{"compound": "Cd2Mg2SSe3", "space_group": "Cm", "method": "hybrid DFT (HSE06)", "calculated band gap [eV]": 2.27}
{"compound": "Al2CuGaIr2Ti3", "space_group": "Amm2", "system": "(010)-oriented surface, 12.4 Å film", "method": "HSE12s", "calculated band gap [eV]": 0.00}
{"compound": "AlMgPt2", "space_group": "P4/mmm", "system": "(110)-oriented surface, 8.2 Å film", "method": "hybrid DFT (HSE06)", "calculated band gap [eV]": 0.00}
{"compound": "IrTa2W2", "space_group": "I4/mmm", "method": "hybrid DFT (HSE06)", "calculated band gap [eV]": 0.00}
{"compound": "Al4N3P", "space_group": "Pm-3m", "method": "hybrid DFT (HSE06)", "calculated band gap [eV]": 1.63}
{"compound": "barium tin oxide (BaSnO3)", "space_group": "R-3", "method": "HSE12", "calculated band gap [eV]": 4.94, "expt.": "BaSnO3 (perovskite, Pm-3m): band gap = 3.1 eV"}
{"compound": "Se4SnTa2", "space_group": "Imm2", "method": "DFT (r2SCAN)", "calculated band gap [eV]": 0.00}
{"compound": "MoIr2Co", "space_group": "I4/mmm", "method": "r²SCAN+rVV10", "calculated band gap [eV]": 0.00}
{"compound": "Sc2AsSe", "space_group": "R-3m", "system": "(11-20) surface, 9.5 Å film", "method": "DFT (LDA)", "calculated band gap [eV]": 0.00}
{"compound": "ScAgSe2", "space_group": "P212121", "system": "(100) surface, 6.0 Å film", "method": "HISS+SOC", "calculated band gap [eV]": 2.42}
{"compound": "La2Te3", "space_group": "Fddd", "method": "hybrid DFT (HSE06)", "calculated band gap [eV]": 1.75, "expt.": "La2Te3 (I-43d): band gap = 1.4 eV"}
{"compound": "YScTa2Ir4P4", "space_group": "Pm", "method": "DFT (PBEsol)", "calculated band gap [eV]": 0.37}